First-principles data

Calculations on a zero-bias junction of FE Hf₀.₅Zr₀.₅O₂(001) (Pca2_1) with Hf-terminated HfN(111) on both sides (8 cation planes thick, ordered alloy, rock-salt HfN strained to fit the film, abrupt single-domain model, polarization counted from cubic fluorite) with spin-polarized r2SCAN+rVV10 on geometries relaxed without spin (remark: the same calculation in HSE06 missed its lab check; the electrode is strained by up to 5.3%; the film became distorted at an interface) yield a conduction-band offset from the electrode Fermi level (P toward the interface) of 0.41 eV.

With DFT-HSE06, we obtain for Ir at the Si position in 4H-silicon carbide in P6₃mc (4H polytype, charge 0, spin 1/2, on the hexagonal site of Si, about Cs symmetry, nucleus: Si with 4 C at 1.88 to 1.90 Å, 3.1 Å from the atom with the most spin, mean of 2 alike) (remark: the isotropic part lacks core polarization) a ²⁹Si A-tensor principal component of least magnitude of -11.1 MHz, a ²⁹Si principal hyperfine coupling constant (intermediate in magnitude) of -11.5 MHz and a ²⁹Si principal hyperfine coupling constant of largest magnitude of -13.7 MHz.

With r2SCAN on HSE06 geometries, we obtain for a substitutional Cu dopant in α-germanium (at the measured lattice, charge 0, spin 1/2, about Cs symmetry, nucleus: Cu with 4 Ge at 2.30 to 2.38 Å, part of the defect and with the most spin) (remark: probably depends on the cell's size; sensitive to the k-mesh) a ∫(ρ↑ − ρ↓) dV over the atom's Voronoi cell of 0.132 electrons.

Calculations on a Fe interstitial in rutile magnesium fluoride in P4₂/mnm with DFT-HSE06 yield a dNN(Fe–F) at q = +3 of 1.88 angstrom, a dNN(Fe–F) at q = +2 of 1.87 angstrom and a dNN(Fe–F) at q = +1 of 2.02 angstrom.

Calculations on the complex formed by Mg at the Si position and Hf at the Si position in β-silicon nitride (net spin 1 μB at charge -1 and 0 μB at charge -2) with DD-r2SCAN (remark: such values missed their lab check) yield a full width at half maximum of the emission band at 0 K for electron capture at charge -1 of 0.60 eV and an emission linewidth at 0 K for hole capture by the -2 charge state of 0.56 eV.

Calculations on a Ni interstitial in hexagonal gallium(III) nitride (charge 0) with DFT-r2SCAN yield an average net Bader charge of 2 nitrogen atoms at a distance of 1.9 Å from the defect centre of -1.54 e, a QTAIM charge of a single Ga atom 2.1 Å away from the defect centre of 1.35 e, a QTAIM charge of a single N atom 2.3 Å away from the defect centre of -1.60 e, an average net Bader charge of 2 gallium atoms at a distance of 2.3 Å from the defect centre of 1.57 e, an average net Bader charge of 2 gallium atoms at a distance of 2.5 Å from the defect centre of 1.59 e and a QTAIM charge of a single Ga atom 2.8 Å away from the defect centre of 1.60 e.

With DFT (LDA), we obtain for wurtzite Al₀.₆₇Sc₀.₃₃N with 4.17% Ca and 4.17% Hf on the cation sublattice (stress-free, one quasi-random Al28Sc16Hf2Ca2N48 cell, single domain) (remark: the same calculation in r2SCAN+rVV10 missed its lab check) a piezoelectric modulus d33 of 48.0 pm/V, a piezoelectric modulus d31 of -17.2 pm/V, a piezoelectric modulus d15 of -2.7 pm/V and a d33,f (clamped film, along c) of 18.20 pm/V.

Calculations on a Zr atom (bonded to 4 N, and to O of the surface) of intact adsorbed Zr(NEtMe)4 on dehydrated amorphous SiO₂ with strained, exposed Si sites and 1.4 free OH/nm² (coverage 0.69 per nm²) with HSE06 ΔSCF on r2SCAN+rVV10 geometries (remark: its lab check passed, but had no case like this; one small patch, and a learned potential made the glass; the surface is metastable, as it has a lower form; its calibration, in a metal, may not carry over; at best metastable, as a reacted form is lower; less sure for a transition metal in a compound) yield a Zr 3d5/2 BE (vs. E_vac of the adsorbate-free surface, one-point calibration to experiment) of 186.18 eV.

Calculations on the Ge–vacancy pair in fcc platinum (in the lowest form on its migration path) with RPBE (remark: the same calculation in PBEsol missed its lab check) yield a lowest principal value of the force dipole tensor (positive when it dilates the crystal) of -11.3 eV, a middle principal value of the elastic dipole tensor Pij (positive = expands the crystal) of -10.7 eV and a largest eigenvalue of the defect force-dipole tensor (positive when the defect expands the lattice) of -9.1 eV.

With DFT-HSE06, we obtain for a Ga vacancy with added 2 H near the interface of Al2O3 on GaN(0001) (0.8 Å into the GaN from interface 1, the Ga face, (0001), of GaN against Al2O3) (remark: one site in one model; includes a wider rearrangement of the stack; this method missed its lab check) a +5/+4 trap level above the GaN valence band edge of 0.53 eV, a +4/+3 trap level above the GaN valence band edge of 0.67 eV, a +3/0 trap level above the GaN valence band edge of 1.00 eV and a +3/-1 trap level above the GaN valence band edge of 1.00 eV.

With DFT-HSE06, we obtain for an Ar interstitial in cubic gallium(III) phosphide (remark: the carriers may be the host's own; a lower state may be missing; this method missed its lab check) a highest stable charge state of 2 e and a lowest stable charge state q of 0.00 e.

With r2SCAN+rVV10, we obtain for a free-standing (10-10) film of 4 cation layers cut from hexagonal (P-3m1) La2O3 (indexed on a 3.9 × 3.9 × 6.1 Å cell, 2×1 cell, with 2 HF taken up on each face per 48 Å² cell) (remark: not checked against measurements) a cation layer 1–2 spacing (surface layer = 1, avg. of both sides) of 3.354 angstrom and a cation layer 2–3 spacing (surface layer = 1, avg. of both sides) of 3.432 angstrom.

With DFT-HSE06, we obtain for Sc on Al's site next to interstitial H in wurtzite AlN in P63mc (charge 0, spin 1/2, about Cs symmetry, nucleus: Al with 4 N at 1.88 to 1.90 Å, 3.95 Å from the atom with the most spin, mean of 2 alike) (remark: this charge is never the stable one; the isotropic part lacks core polarization) a ²⁷Al isotropic hyperfine coupling constant of 24.5 MHz and a ²⁷Al anisotropic hyperfine constant b (A∥ = a + 2b) of 2.76 MHz.

Calculations on the reaction 1/2 Br2(g) → Br(surface) on initially unpassivated palladium (111) surface with bromine adsorbed to an areal density of 5.1 atoms/nm² (0.79 nm² cell) with RPBE//r2SCAN+rVV10 (remark: r2SCAN+rVV10 missed its lab check; its electronic state is in doubt; r2SCAN+rVV10's magnetism here may be an artefact) yield a mean energy change of the reaction on going from zero to this coverage of -1.21 eV and an average reaction energy from 3.8 per nm² to this coverage of -1.05 eV.

With r2SCAN ΔSCF on r2SCAN+rVV10 geometries, we obtain for an F atom (bonded to C; one of 5 alike) of intact adsorbed hexafluoroacetylacetone (enol) on bare monoclinic HfO2(-111) (coverage 0.76 per nm²) (remark: not checked against measurements; at best metastable, as a reacted form is lower) a ΔEB(F 1s) vs. F bonded to C in gas-phase Hhfac, mean of 5 alike atoms of -1.08 eV, an initial-state part of the F 1s shift (relative to F bonded to C in gaseous Hhfac, a mean over 5 such atoms) of -0.02 eV and a final-state (screening) part of the F 1s shift (relative to F bonded to C in gaseous Hhfac, a mean over 5 such atoms) of -1.06 eV.

Calculations on one impact of a neutral 25 eV He atom on pristine tungsten (100) surface (incident along the normal, on a line that passes 1.45 Å from W at the top and 1.70 Å from W at the top, slab at 0 K) with r2SCAN molecular dynamics (remark: one trajectory, not a mean) yield a kinetic energy of all atoms neither sputtered nor reflected at the end of the run (205 fs) of 4.00 eV, a ΔPE at the last time step (205 fs) of 4.67 eV and a total energy absorbed by the damping that represents the bulk at the final time of 205 fs of 0.94 eV.